{"compound": "HfTiSe2Te2", "space_group": "P2/m", "system": "sheet, 2 layers", "method": "DFT (PBE)", "workfunction [eV]": 5.00}
{"compound": "Hf₄N₃", "space_group": "R3m", "system": "(11-20) surface, 8.0 Å thick film", "method": "DFT (PBE)", "workfunction [eV]": 3.54}